First-principles data

[MACE-MPA-0 (machine-learned potential)] C3GeO8 (space group C2, no. 5): bulk modulus = 71 GPa
[PBEsol+SOC] CdHgSeTe (space group Pmm2), -1% biaxial strain in the (001) plane: mean atomic volume = 31.2 Å³ per atom